Relaxed structures from a DFT study of a free-standing (001) film of 6 cation layers cut from tetragonal (P42/nmc) HfO2; indexed on a 3.6 × 3.6 × 5.2 Å cell, with 4 H2O taken up on each face per 25 Å² cell

They can include metastable forms, forms that only their symmetry keeps from distorting, and reference structures, such as a clean host or a free molecule. Many lattices were held, and may come from another functional. Learned potentials proposed many of the starting structures, and made any amorphous part.

A film (16 H, 12 Hf and 32 O atoms), relaxed in r2SCAN+rVV10:
60
Lattice="5.0421 0 0 0 5.0421 0 0 0 34.8" pbc="T T F"
H 2.858 2.705 6.985
H 0.271 2.377 7.168
O 3.756 2.936 7.287
O 1.216 2.325 7.445
H 1.261 1.762 8.249
H 3.612 3.288 8.189
H 1.019 3.63 8.577
H 3.818 1.187 8.711
H 0.106 4.822 9.32
O 0.817 4.081 9.44
O 4.111 0.831 9.561
O 1.555 1.551 10.001
H 2.659 2.658 9.966
O 3.371 3.374 9.98
Hf 2.512 0.05 10.937
Hf 0.022 2.454 10.985
O 3.748 1.255 12.035
O 1.289 3.768 11.966
O 1.217 1.251 12.495
O 3.827 3.774 12.485
Hf 2.523 2.535 13.503
Hf 5.024 5.034 13.562
O 3.767 1.271 14.584
O 1.256 3.769 14.565
O 1.245 1.249 15.07
O 3.775 3.789 15.066
Hf 2.511 0.005 16.11
Hf 5.032 2.515 16.109
O 1.251 3.784 17.144
O 3.774 1.254 17.156
O 1.251 1.264 17.641
O 3.775 3.774 17.649
Hf 2.512 2.517 18.69
Hf 5.039 5.037 18.681
O 3.785 1.26 19.733
O 1.24 3.768 19.721
O 1.266 1.249 20.212
O 3.762 3.783 20.232
Hf 5.034 2.513 21.233
Hf 2.534 0.014 21.293
O 3.771 1.317 22.312
O 1.251 3.749 22.298
O 1.251 1.239 22.761
O 3.768 3.821 22.832
Hf 2.451 2.555 23.812
Hf 0.047 0.004 23.861
H 2.655 0.15 24.831
O 3.371 0.863 24.817
O 1.548 4.088 24.796
O 0.828 1.603 25.236
O 4.076 3.351 25.362
H 4.816 2.641 25.481
H 1.181 1.307 26.087
H 3.625 3.551 26.225
H 3.293 1.1 26.604
H 1.755 3.788 26.562
O 2.321 3.744 27.363
O 2.956 1.245 27.512
H 2.381 2.799 27.635
H 2.72 0.349 27.815
